Calculated properties

- BaEuAl8 [Cmmm]: MACE-MPA-0 (machine-learned potential) formation energy -0.25 eV/atom
- SnGeSeTe [R3m]: PET-OMAD-S (machine-learned potential) (remark: doubtful: it includes the strain energy of another functional's geometry) formation energy -0.23 eV/atom
- LiAgB2Si2 [P-3m1]: TPSS (remark: doubtful: it includes the strain energy of another functional's geometry) formation energy 0.13 eV/atom
- Sr2Mn6As5 [I4/mmm, #139]: PBE formation energy -0.47 eV/atom
- Mg4TiSiO8 [F-43m]: PBEsol formation energy -2.93 eV/atom
- SnZn4O5 [Imm2, #44]: PBE formation energy -1.43 eV/atom
- TaFeGe [Pnma, #62]: PBE formation energy -0.31 eV/atom
- BaVFeO4 [Cm, #8]: PBE+U formation energy -2.40 eV/atom
- In4AlSbAs6 [C222]: PBE formation energy -0.16 eV/atom
- Pb2SnS4 [Ama2, #40]: PBEsol (remark: doubtful: it includes the strain energy of another functional's geometry) formation energy -0.44 eV/atom
- anatase hafnium oxide: PBEsol formation energy -3.65 eV/atom; vs experiment: HfO2 (monoclinic, P21/c): formation enthalpy -1144.7 kJ/mol (298 K)
- Sn2HgSeTe2 [P3m1, #156]: PET-OMat-S (machine-learned potential) formation energy -0.23 eV/atom
- TaVS5 [I4mm, #107]: PBE formation energy -0.47 eV/atom
- half-Heusler MgPtSb: SevenNet-l3i5 (machine-learned potential) formation energy -0.72 eV/atom
- In3BP2As2 [Pmm2, #25]: PBEsol formation energy 0.00 eV/atom
- Ti3CN2 [P-3m1, #164]: PBEsol formation energy -1.63 eV/atom